Calculated properties

## pyrochlore Sm$_{2}$Zr$_{2}$O$_{7}$
HSE06 results
remark: 4f levels left out
theoretical least direct gap: 4.88 eV

## MgTiB$_{2}$O$_{6}$ (R-3), temperature: 300
Boltzmann equation in PET-MAD, on a structure that the potential relaxed and DFT didn't results
mean lattice thermal conductivity at 300 K by the Boltzmann equation in a learned potential: 10.95 W/(m K)
lattice thermal conductivity in its best direction at 300 K by the Boltzmann equation in a learned potential: 12.21 W/(m K)
lattice thermal conductivity in its worst direction at 300 K by the Boltzmann equation in a learned potential: 8.42 W/(m K)
ratio of the best direction's lattice thermal conductivity to the worst's at 300 K by the Boltzmann equation in a learned potential: 1.45
mean lattice thermal conductivity with one isotope of each element at 300 K by the Boltzmann equation in a learned potential: 11.22 W/(m K)
mean width of the phonons, as a share of their frequency, at 300 K by the Boltzmann equation in a learned potential: 1.14 %

## CdSiSe$_{2}$S (C222$_{1}$), bands: hse06, direction: fastest, kelvin: 300, field: 100, length: 50
ensemble Monte Carlo (on r2SCAN's valleys corrected by HSE06) results
maximum drift velocity of electrons: 1.41 10⁷ cm/s
field at which electrons reach 90% of their maximum velocity: 57 kV/cm
field at the electrons' peak velocity: 76 kV/cm
fall of the electrons' velocity between the field of its maximum and twice that field: 34 %
drift velocity of electrons at 100 kV/cm: 1.29 10⁷ cm/s
mean energy of electrons at 100 kV/cm: 0.328 eV

## CaMn(CO3)2 (P-3)
HSE06, on the structure from r2SCAN+U results
electronic permittivity: 2.63

## Y$_{2}$Sc$_{2}$Zr$_{2}$BeB$_{11}$ (P-6m2), spin-orbit: if heavy
r2SCAN results
logarithmic mean energy of the phonons that couple: 44.4 meV
London penetration depth without defects in r2SCAN, with any correction for spin-orbit coupling: 52 nm
coherence length without defects in r2SCAN, with any correction for spin-orbit coupling: 766 nm
spread of the superconducting gap over the Fermi surface in r2SCAN, with any correction for spin-orbit coupling: 323 %
product of λ and the phonons' mean square energy in r2SCAN, with any correction for spin-orbit coupling: 1147 meV²

## Y2O2S (P63/mmc)
r2SCAN results
net magnetic moment: 0.0 μB/atom

## ScCuGe(111) slab (F-43m)
r2SCAN results
surface energy: 1.7 J/m2

## (NH4)3Pb3BiTe4F4 (P3m1)
optB86b-vdW results
volume: 17 Å³/atom

## SnGeS$_{2}$(010) slab (Pmc2$_{1}$)
r2SCAN+rVV10 results
surface energy: 0.4 J/m2

## ScOF (Pmn21), temperature: 300
r2SCAN results
lattice thermal conductivity in its best direction at 300 K by the Boltzmann equation in r2SCAN: 10.13 W/(m K)
mean lattice thermal conductivity with one isotope of each element at 300 K by the Boltzmann equation in r2SCAN: 8.38 W/(m K)
share of the heat-carrying phonons' scattering that is by four-phonon collisions at 300 K by the Boltzmann equation in r2SCAN: 6.2 %
free path beyond which half of the heat is carried at 300 K by the Boltzmann equation in r2SCAN: 7.6 nm
lattice thermal conductivity along a at 300 K by the Boltzmann equation in r2SCAN: 9.23 W/(m K)
lattice thermal conductivity along b at 300 K by the Boltzmann equation in r2SCAN: 5.77 W/(m K)

## LiWN2 (P63/mmc)
r2SCAN results
formation energy: -0.7 eV/atom

## CaZrTa$_{2}$O$_{2}$N$_{4}$ (P1)
r2SCAN results
volume: 12 Å³/atom